Computed values

We ran HSE06 (partly with r2SCAN force constants) + T-matrix and Boltzmann transport on a Mo atom occupying a Si lattice site in 3C-CSi in F-43m, no. 216 (defects of charge +2 at 1 × 10²⁰ cm⁻³, no scattering by free electrons or holes) (remark: the same calculation in r2SCAN missed its lab check on dopants that give free carriers; from a small supercell, whose images affect the defect strongly) and found that its mean phonon-defect scattering rate from the mass change alone (2 THz) is 0.47 ns⁻¹, its mean phonon-defect scattering rate from the mass change alone (3 THz) is 3.3 ns⁻¹, its mean phonon-defect scattering rate from the mass change alone (4 THz) is 19 ns⁻¹, its mean phonon-defect scattering rate from the mass change alone (6 THz) is 320 ns⁻¹, its mean phonon-defect scattering rate from the mass change alone (8 THz) is 96 ns⁻¹ and its mean phonon-defect scattering rate from the mass change alone (12 THz) is 56 ns⁻¹.